Calculated properties

r²SCAN on HSE06 geometries run on sapphire (Al₂O₃), complex formed by a Ga atom occupying an Al lattice site and a N atom occupying an O lattice site, charge 0, spin 1/2, about C1 symmetry, nucleus: Al with 5 O at 1.84 to 2.02 Å and 1 N at 2.03 Å, 2.03 Å from the atom with the most spin finished: quadrupole coupling eQVzz/h of ²⁷Al = -2.77 MHz, net spin on the atom (in its Voronoi cell) = 0.009 electrons
DD-PBE0 on HSE06 geometries run on 2H-AlN, complex formed by a Ge atom occupying an Al lattice site and a missing Al atom, charge -1, spin 1/2, about Cs symmetry, nucleus: Al with 4 N at 1.87 to 1.93 Å, 1.87 Å from the atom with the most spin, mean of 2 alike finished: quadrupole coupling eQVzz/h of ²⁷Al = 6.70 MHz, net spin on the atom (in its Voronoi cell) = -0.002 electrons